Computed values

* clean anatase TiO2(101) surface, surface Ti atom (bonded to 5 O, and to O of the adsorbate; 0.7 Å below the adsorbate-free surface's top heavy atom) beside intact adsorbed EtCOOH, 0.86 nm⁻² coverage: HSE06 ΔSCF on r²SCAN+rVV10 geometries (remark: its calibration, in a metal, may not carry over; less sure for a transition metal in a compound) Ti 2p3/2 core-level binding energy (CLBE, from the surface's pre-adsorption vacuum level, aligned to one measured peak) 463.82 eV
* W(110), with half a layer of O in threefold hollows (2×1), Ti atom (in Cl3Ti; bonded to 3 Cl, and to 2 O of the surface) of the adsorbed product of the step TiCl4 → TiCl3* + Cl*, coverage 0.88 per nm²: r²SCAN ΔSCF on r²SCAN+rVV10 geometries (remark: its lab check passed, but had no case like this; its calibration, in a metal, may not carry over; the product may have lower forms; less sure for a transition metal in a compound) Ti 2p3/2 core-level binding energy relative to E_F (calibrated against one experimental peak) 455.56 eV
* hydroxylated SnO2(110) surface of rutile carrying 4.7 terminal plus 4.7 bridging OH per nm², Ti atom (in Cl3Ti; bonded to 3 Cl, and to 2 O of the surface) of the adsorbed product of the step O-H* + TiCl4 → O-TiCl3* + HCl, 0.78 nm⁻² coverage: PBEsol ΔSCF on r²SCAN+rVV10 geometries (remark: its lab check passed, but had no case like this; its calibration, in a metal, may not carry over; the product may have lower forms; less sure for a transition metal in a compound) Ti 2p3/2 core-level binding energy (CLBE, from the surface's pre-adsorption vacuum level, aligned to one measured peak) 462.31 eV
* AlN(10-10) with one NH2 on each surface Al atom and one H on each surface N atom, Ti atom (bonded to 4 Cl, and to 2 N of the surface) of intact adsorbed TiCl4, 1.08 nm⁻² coverage: HSE06 ΔSCF on r²SCAN+rVV10 geometries (remark: its lab check passed, but had no case like this; its calibration, in a metal, may not carry over; less sure, as electrons probably drifted into a level that the hole pulls down; less sure for a transition metal in a compound) Ti 2p3/2 core-level binding energy (CLBE, from the surface's pre-adsorption vacuum level, aligned to one measured peak) 461.65 eV